Calculated properties

monoclinic Bi2Pd5 in C2/m
functional: r2SCAN
width of the central 80% of the occupied Pd d states: 3.46 eV

hexagonal SnPbInCo3 in P6/mmm
functional: r2SCAN
E_form: 0.16 eV per atom

orthorhombic FeMnSe2 in Pna21
functional: r2SCAN+rVV10
theoretical min. direct gap: 0.47 eV

tetragonal GaBeAsTe in P-421m
functional: HSE06
theoretical energy gap: 1.97 eV